Sc2S2Te in Immm, no. 71, +4.5% biaxial strain in the (100) plane by PET-OMAD-S (machine-learned potential) => total energy per atom referenced to zero strain 31.52 meV/atom, average in-plane normal stress (+ tensile, − compressive) 4.268 GPa
Li2HgSnSeTe3 in Cm, no. 8 by GGA-PBEsol => mean atomic volume 30.2 Å³/atom
In3GaAs2P2 in Pmm2, no. 25 by r²SCAN => formation energy -0.39 eV atom⁻¹
TeSe3O12 in P2 by CHGNet 0.3.0 (machine-learned potential) => mean atomic volume 11.9 Å³/atom